r2SCAN gives BaNb5O13 (Pbcm) a nearest-neighbour bond length d(Nb–O) of 1.85 angstrom and a nearest-neighbour bond length d(Ba–O) of 2.65 angstrom.

r2SCAN predicts that Ca3Pt3Tl2Pb (Amm2) has a nearest-neighbour bond length d(Pt–Pb) of 2.84 angstrom, a nearest-neighbour bond length d(Pt–Tl) of 2.87 angstrom and a nearest-neighbour bond length d(Ca–Pt) of 3.08 angstrom.

r2SCAN gives Li5SbS3I2 (Pnnm) a nearest-neighbour bond length d(Li–S) of 2.42 angstrom, a nearest-neighbour bond length d(Sb–S) of 2.45 angstrom and a nearest-neighbour bond length d(Li–I) of 2.78 angstrom.

r2SCAN gives Hf4CoN2 (Cmcm) a nearest-neighbour bond length d(Hf–N) of 2.23 angstrom and a nearest-neighbour bond length d(Hf–Co) of 2.53 angstrom.

r2SCAN gives Sr6MgCu (Amm2) a nearest-neighbour bond length d(Mg–Cu) of 2.69 angstrom, a nearest-neighbour bond length d(Sr–Cu) of 3.23 angstrom, a nearest-neighbour bond length d(Sr–Mg) of 3.48 angstrom and a smallest strontium–strontium separation d_min of 4.04 angstrom.

r2SCAN gives In8Sn3Bi2 (C2/m) a nearest-neighbour bond length d(In–Sn) of 3.07 angstrom, a smallest indium–indium separation d_min of 3.08 angstrom and a nearest-neighbour bond length d(In–Bi) of 3.10 angstrom.

r2SCAN predicts that Pd8BiTe2 (Cm) has a nearest-neighbour bond length d(Pd–Te) of 2.60 angstrom and a nearest-neighbour bond length d(Pd–Bi) of 2.71 angstrom.

r2SCAN predicts that TaNi2Zn (P4/mmm) has a nearest-neighbour bond length d(Ni–Zn) of 2.49 angstrom and a nearest-neighbour bond length d(Ta–Ni) of 2.67 angstrom.

r2SCAN+rVV10 predicts that vacancy-ordered double perovskite Cs2TcCl6 (Fm-3m) has a nearest-neighbour bond length d(Tc–Cl) of 2.37 angstrom and a nearest-neighbour bond length d(Cs–Cl) of 3.60 angstrom.

r2SCAN+rVV10 predicts that Tl3AlS3 (P2_1/c) has a nearest-neighbour bond length d(Al–S) of 2.21 angstrom and a nearest-neighbour bond length d(Tl–S) of 2.95 angstrom.

r2SCAN+U predicts that Li3Co3FeO8 (C2/m) has a nearest-neighbour bond length d(Co–O) of 1.89 angstrom, a nearest-neighbour bond length d(Fe–O) of 1.89 angstrom and a nearest-neighbour bond length d(Li–O) of 2.07 angstrom.

r2SCAN predicts that Zr3InB (Pm-3m) has a nearest-neighbour bond length d(Zr–B) of 2.33 angstrom and a nearest-neighbour bond length d(Zr–In) of 3.29 angstrom.

r2SCAN gives YbRuIrGe2 (I-4m2) a nearest-neighbour bond length d(Ir–Ge) of 2.43 angstrom, a nearest-neighbour bond length d(Ru–Ge) of 2.43 angstrom and a nearest-neighbour bond length d(Yb–Ge) of 3.23 angstrom.

r2SCAN predicts that MoSn2 (P6222) has a smallest molybdenum–molybdenum separation d_min of 2.76 angstrom and a nearest-neighbour bond length d(Mo–Sn) of 2.86 angstrom.

r2SCAN gives Sc2RhAu6 (C2/m) a nearest-neighbour bond length d(Sc–Rh) of 2.71 angstrom, a smallest gold–gold separation d_min of 2.78 angstrom and a nearest-neighbour bond length d(Sc–Au) of 2.83 angstrom.

r2SCAN gives V12PtSn3 (Pmmm) a smallest vanadium–vanadium separation d_min of 2.32 angstrom, a nearest-neighbour bond length d(V–Pt) of 2.68 angstrom and a nearest-neighbour bond length d(V–Sn) of 2.74 angstrom.